Calculated properties

With DFT (PBEsol), we obtain for a (10-11)-oriented SrCd2As2 surface in P-3m1, trigonal (10.2 Å film) an E_vac − E_CBM of 3.3 eV. Calculations on a (010)-oriented TiIrO4 surface in Cmmm, orthorhombic (6.4 Å film) with DFT (r2SCAN) yield a N(E) within ~0.2 eV of E_F of 0.633 states/eV per atom. Calculations on a (11-20)-oriented InAl2BP4 surface in P3m1, trigonal (3.8 Å film) with DFT (LDA) (remark: doubtful: it includes the strain energy of another functional's geometry) yield an E_surf of 0.5 J m⁻². Calculations on an ultrathin sheet of Bi2Sb2STe5 in Pm, monoclinic (1 layer) with DFT (LDA) (remark: doubtful) yield an E_vac − E_CBM of 4.8 eV.